First-principles data

Task: estimate the PET-OMat-S (machine-learned potential) result for IrCuAl2 (P4/mmm).
Answer: formation enthalpy -0.57 eV/atom